DFT results

c-silicon, Cr_i-Al_Si, charge +1, spin 2, about Cs symmetry, nucleus: Si with 3 Si at 2.34 to 2.39 Å, 1 Al at 2.47 Å and 1 Cr at 2.75 Å, 2.75 Å from the atom with the most spin by HSE (remark: the isotropic part lacks core polarization) → weakest principal silicon-29 hyperfine coupling -1.52 MHz, intermediate-magnitude principal value of the ²⁹Si hyperfine tensor -1.76 MHz, largest-magnitude principal component of A(²⁹Si) -7.85 MHz